Computed values

With MACE-MPA-0 (machine-learned potential), we obtain for the neutral tantalum vacancy (VTa) in tetragonal AlZrTaO₆ (aluminum zirconium tantalum oxide) (P4₂nm, #102) (36-atom cell, chemical potentials of the pure elements) a defect formation energy of 16.55 eV. With LDA, we obtain for neutral interstitial oxygen (Oᵢ) in rhombohedral intermetallic Mg₄AuSn (R3̄m, #166) (24-atom cell, chemical potentials of the pure elements) (remark: doubtful: it includes the strain energy of another functional's geometry) a defect formation energy of -3.42 eV. Calculations on the neutral nickel vacancy (VNi) (4-fold site) in tetragonal CoNi₅S₈ (cobalt nickel sulfide) (I4̄m2, #119) (28-atom cell, chemical potentials of the pure elements) with r²SCAN+rVV10 yield a defect formation energy of 1.70 eV. With r²SCAN+SOC, we obtain for neutral interstitial boron (Bᵢ) in tetragonal intermetallic ScPd₁₄Zn (P4/mmm, #123) (32-atom cell, chemical potentials of the pure elements) (remark: doubtful: it includes the strain energy of another functional's geometry) a defect formation energy of -1.00 eV. Calculations on the neutral oxygen vacancy (VO) (site 1 of 8) in monoclinic MgZn₃W₄O₁₆ (magnesium zinc tungsten oxide) (P2, #3) (24-atom cell, chemical potentials of the pure elements) with r2SCAN yield a defect formation energy of 6.11 eV. Calculations on the neutral hafnium vacancy (VHf) (site 4 of 4) in rhombohedral NbHf₄CN₄ (R3m, #160) (30-atom cell, chemical potentials of the pure elements) with HSE06 (remark: doubtful: it includes the strain energy of another functional's geometry) yield a defect formation energy of 1.79 eV. Calculations on a neutral N vacancy in La2NTe (Cccm) (32-atom cell, from the pure elements) with PET-OMAD-S (machine-learned potential) yield a defect formation energy of 2.65 eV. With r2SCAN, we obtain for a neutral bismuth-on-tin antisite defect (BiSn) in hexagonal Sc₄SnBiN₂ (scandium tin bismuth nitride) (P6̄m2, #187) (32-atom cell, chemical potentials of the pure elements) a defect formation energy of 0.42 eV. Calculations on a neutral gold interstitial (Auᵢ) in tetragonal intermetallic Ba₂Pt₃AuGa₄ (P4̄m2, #115) (30-atom cell, chemical potentials of the pure elements) with r2SCAN yield a defect formation energy of 0.93 eV. With r2SCAN, we obtain for the neutral phosphorus vacancy (VP) (next to 4 In) in trigonal AlIn₂PSb₂ (P3m1, #156) (48-atom cell, chemical potentials of the pure elements) (remark: doubtful) a defect formation energy of 2.03 eV. Calculations on the neutral cobalt vacancy (VCo) in tetragonal ScFeCo₂C (scandium iron cobalt carbide) (P4/mmm, #123) (30-atom cell, chemical potentials of the pure elements) with r2SCAN (remark: doubtful) yield a defect formation energy of 0.75 eV. Calculations on the neutral aluminum vacancy (VAl) in trigonal intermetallic Zr₃Ir₂RhAl₃ (P31m, #157) (27-atom cell, chemical potentials of the pure elements) with r2SCAN yield a defect formation energy of 2.74 eV. With r²SCAN+rVV10, we obtain for the neutral carbon vacancy (VC) in tetragonal LaRbSiC₄N₈ (I4̄, #82) (30-atom cell, chemical potentials of the pure elements) a defect formation energy of 2.89 eV. With PET-OMat-S (machine-learned potential), we obtain for the neutral carbon vacancy (VC) in rhombohedral Ta₂PdC (tantalum palladium carbide) (R3̄m, #166) (28-atom cell, chemical potentials of the pure elements) a defect formation energy of 2.31 eV. With HSE06, we obtain for a neutral O vacancy (site 3 of 3) in La2HfO5 (C2/c) (48-atom cell, from the pure elements) a defect formation energy of 6.55 eV. Calculations on a neutral Nb-on-V antisite in Ta2NbVN4 (Pmm2) (32-atom cell, from the pure elements) with r²SCAN-L (remark: doubtful: it includes the strain energy of another functional's geometry) yield a defect formation energy of -0.08 eV. Calculations on the neutral ruthenium vacancy (VRu) (site 1 of 2) in rhombohedral ScBiRu₂O₆ (scandium bismuth ruthenium oxide) (R3, #146) (30-atom cell, chemical potentials of the pure elements) with BEEF-vdW (remark: doubtful: it includes the strain energy of another functional's geometry) yield a defect formation energy of -1.36 eV. With r2SCAN, we obtain for neutral interstitial hydrogen (Hᵢ) in hexagonal intermetallic RhCo₃ (P6₃/mmc, #194) (Co-rich case, periodic cell with 24 atoms) a defect formation energy of 0.10 eV. With r2SCAN, we obtain for a neutral arsenic interstitial (Asᵢ) in hexagonal CsZnAs (cesium zinc arsenide) (P6̄m2, #187) (36-atom cell, chemical potentials of the pure elements) a defect formation energy of 1.43 eV. With PBEsol, we obtain for a neutral Ni vacancy in TiNiSi (P-62m) (27-atom cell, from the pure elements) a defect formation energy of 2.67 eV. With SevenNet-0 (machine-learned potential), we obtain for neutral interstitial hydrogen (Hᵢ) in orthorhombic Al₂Ga₂PAs₃ (Pmm2, #25) (32-atom cell, chemical potentials of the pure elements) a defect formation energy of 0.74 eV. With HSE06, we obtain for a neutral gallium-on-tellurium antisite defect (GaTe) (next to 1 Ga and 5 In) in tetragonal ordered In₀.₆₂₅Ga₀.₃₇₅Te (I4/mmm, #139) (32-atom cell, chemical potentials of the pure elements) (remark: doubtful: it includes the strain energy of another functional's geometry) a defect formation energy of 1.04 eV. Calculations on a neutral phosphorus-on-copper antisite defect (PCu) in tetragonal YCu₄P₂ (yttrium copper phosphide) (P4₂/mnm, #136) (28-atom cell, chemical potentials of the pure elements) with LDA (remark: doubtful: it includes the strain energy of another functional's geometry) yield a defect formation energy of 1.25 eV. Calculations on the neutral germanium vacancy (VGe) in hexagonal CaZnGe (calcium zinc germanide) (P6₃/mmc, #194) (24-atom cell, chemical potentials of the pure elements) with PBEsol yield a defect formation energy of 2.25 eV. Calculations on a neutral B interstitial in Ta2NbMoCo8 (P3m1) (36-atom cell, from the pure elements) with r2SCAN yield a defect formation energy of 0.86 eV. Calculations on the neutral tantalum vacancy (VTa) (next to 6 Ir, 5 Si, 2 Ta and 2 Zr) in monoclinic ZrTa₃Ir₄Si₄ (zirconium tantalum iridium silicide) (Pm, #6) (24-atom cell, chemical potentials of the pure elements) with vdW-DF-cx (remark: doubtful: it includes the strain energy of another functional's geometry) yield a defect formation energy of 3.39 eV. Calculations on a neutral magnesium-on-palladium antisite defect (MgPd) in tetragonal intermetallic MgPd₂Ga (P4/mmm, #123) (32-atom cell, chemical potentials of the pure elements) with vdW-DF-C09 (remark: doubtful: it includes the strain energy of another functional's geometry) yield a defect formation energy of 1.26 eV. Calculations on the neutral carbon vacancy (VC) in trigonal TiTaC (titanium tantalum carbide) (P3m1, #156) (27-atom cell, chemical potentials of the pure elements) with PET-MAD-S 1.6 (machine-learned potential) yield a defect formation energy of 2.92 eV. Calculations on the neutral tungsten vacancy (VW) (site 3 of 3) in orthorhombic intermetallic W₃Rh₅ (Amm2, #38) (Rh-rich case, periodic cell with 32 atoms) with PBEsol yield a defect formation energy of 2.01 eV. Calculations on a neutral copper-on-silver antisite defect (CuAg) in orthorhombic intermetallic AuAgCu₂ (Pmmm, #47) (32-atom cell, chemical potentials of the pure elements) with HSE06 (remark: doubtful: it includes the strain energy of another functional's geometry) yield a defect formation energy of -0.08 eV. With optPBE-vdW, we obtain for a neutral As-on-S antisite (site 2 of 2) in Y8As3PS4 (R-3m) (32-atom cell, from the pure elements) (remark: doubtful: it includes the strain energy of another functional's geometry) a defect formation energy of 1.15 eV. With r2SCAN, we obtain for a neutral La vacancy in LaRhGa5 (P4/mmm) (28-atom cell, from the pure elements) a defect formation energy of 3.53 eV.